First-principles data

| Compound | Method | Shortest interfacial C–Pt bond, adsorbate C to surface Pt [Å] | d(C–H) in the adsorbate [Å] | Largest C-C bond length inside the adsorbate [Å] |
|---|---|---|---|---|
| CH2CCH adsorbed on Pt(111) | rev-vdW-DF2 | 2.00 | 1.10 | 1.46 |